First-principles data

Ag<sub>8</sub>Se (I4/mmm)
functional: HSE06
formation enthalpy: -0.01 eV per atom

Zr<sub>3</sub>GeO (Cmcm)
functional: r2SCAN+rVV10
formation enthalpy: -1.66 eV per atom

HfFe (Pm-3m)
functional: r2SCAN
formation enthalpy: -0.13 eV per atom

delafossite platinum cobalt oxide
functional: r2SCAN
formation enthalpy: -1.08 eV per atom

Li<sub>2</sub>MgGe (F-43m)
functional: r2SCAN+rVV10
formation enthalpy: -0.37 eV per atom

Ba<sub>5</sub>InIr<sub>4</sub>O<sub>18</sub> (P1)
functional: r2SCAN
formation enthalpy: -1.75 eV per atom

Hf<sub>12</sub>ZrN<sub>7</sub> (R-3)
functional: r2SCAN
formation enthalpy: -1.33 eV per atom

Y<sub>3</sub>Ga (Pm-3m)
functional: r2SCAN
formation enthalpy: -0.25 eV per atom

HfTc2Sb (Fm-3m)
functional: r2SCAN+rVV10
formation enthalpy: -0.38 eV per atom

Na2ZrTe3 (C2/m)
functional: r2SCAN
formation enthalpy: -1.14 eV per atom

Al<sub>2</sub>TeSe<sub>4</sub> (I4/m)
functional: r2SCAN+rVV10
formation enthalpy: -0.72 eV per atom

MoSeS (P-3m1)
functional: optB86b-vdW
formation enthalpy: -0.81 eV per atom

Zn2GaAsN4 (Pmn21)
functional: r2SCAN
formation enthalpy: -0.25 eV per atom

InTa<sub>2</sub>Se<sub>4</sub> (Imm2)
functional: r2SCAN+rVV10
formation enthalpy: -0.83 eV per atom

Fe<sub>5</sub>GeB<sub>2</sub> (I4/mcm)
functional: r2SCAN
formation enthalpy: -0.16 eV per atom

Hf<sub>4</sub>InN<sub>2</sub> (Cmcm)
functional: r2SCAN
formation enthalpy: -1.13 eV per atom

Sr<sub>2</sub>AuP (R-3m)
functional: r2SCAN+rVV10
formation enthalpy: -1.00 eV per atom

antiperovskite Mn3ZnN (Pm-3m)
functional: r2SCAN+rVV10
formation enthalpy: -0.39 eV per atom

YMgAl (P-62m)
functional: r2SCAN
formation enthalpy: -0.37 eV per atom

NaV<sub>3</sub>O<sub>7</sub> (Pmmn)
functional: r2SCAN
formation enthalpy: -2.55 eV per atom

Na2HgPb (Cmcm)
functional: r2SCAN+rVV10
formation enthalpy: -0.22 eV per atom

Ca7Zn24GeO32 (P1)
functional: B3LYP
formation enthalpy: -1.91 eV per atom

Ge6SiO8 (F-43m)
functional: r2SCAN
formation enthalpy: -1.53 eV per atom

Sc<sub>2</sub>GeSe (I4<sub>1</sub>/amd)
functional: r2SCAN+rVV10
formation enthalpy: -1.45 eV per atom